Computed values

Task: estimate the r²SCAN result for Zr3Ta2Ga3 [P6_3/mcm].
Answer: permittivity at 633 nm (ε1) 4.4 and permittivity at 633 nm (ε2) 27

Q: What does r²SCAN give for Pd2ZnIn [P4/mmm]?
A: The mean Bader basin volume (Pd) is 17.6 Å³, the mean Bader basin volume (Zn) is 11.6 Å³ and the mean Bader basin volume (In) is 16.0 Å³.

Task: estimate the r2SCAN+U result for Sr2Mn(PO4)(P2O7) [P2_1/c].
Answer: bulk modulus 68 GPa

Task: estimate the HSE06 result for Fe2Ti2O7 [C2/m].
Answer: sizes of the largest moments within atomic spheres (Fe) 3.99 μB

Q: What does r²SCAN give for Pt8In [I4/mmm]?
A: The shear modulus is 66.5 GPa, the Young's modulus is 183 GPa, the Poisson ratio is 0.38, the density is 19.7 g/cm³, the hydrostatic bulk modulus is 249 GPa and the universal anisotropy index is 0.41.

Task: estimate the r²SCAN result for YTiGa [P4/nmm].
Answer: net moment 0.72 μB per atom

Q: What does r2SCAN+U+rVV10 give for Cr2VI6 [C2/m]?
A: The other spins edge below the valence band top is 1.35 eV and the other spins edge above the conduction band bottom is 1.79 eV.

Task: estimate the r²SCAN result for V3Al [Fm-3m].
Answer: distance to the next valence band of its spin 0.41 eV

Q: What does r²SCAN give for La2GdAuO6 [P-1]?
A: The nearest neighbours (Au–O) is 2.01 Å, the nearest neighbours (Gd–O) is 2.33 Å and the nearest neighbours (La–O) is 2.36 Å.

Q: What does r²SCAN give for RbKPb2F6 [Amm2]?
A: The nearest neighbours (Pb–F) is 2.24 Å, the nearest neighbours (K–F) is 2.62 Å and the nearest neighbours (Rb–F) is 2.82 Å.

Q: What does r2SCAN+rVV10 give for Ag2MgCl5 [C2/m]?
A: The reflectance (450 nm) is 6 %, the reflectance (550 nm) is 11 %, the reflectance (633 nm) is 13 % and the reflectance (650 nm) is 15 %.

Q: What does r²SCAN give for IrAlSi [Pmn2_1]?
A: The elastic constant (C11) is 278 GPa, the elastic constant (C12) is 157 GPa, the elastic constant (C13) is 139 GPa, the elastic constant (C22) is 298 GPa, the elastic constant (C23) is 132 GPa and the elastic constant (C33) is 390 GPa.